A surface Ni atom (bonded to 6 Si, and to Ti of the adsorbate; 1.2 Å below the adsorbate-free surface's top heavy atom; one of 2 alike) beside reacted TiCl4 (split into Cl3Ti (on Ni and Si) and Cl (on Si)) on bare (010) surface of NiSi (space group Pnma, b < a and b < c) (coverage 0.89 per nm²) was studied in r²SCAN+rVV10 (remark: the thin slab distorts; the surface is metastable, as it has a lower form; other products may be lower), where its smallest bonded Ni–Si distance equals 2.35 angstrom, its maximum Ni–Si bond length equals 2.64 angstrom and its Ni–Ti bond length to the adsorbate equals 2.77 angstrom.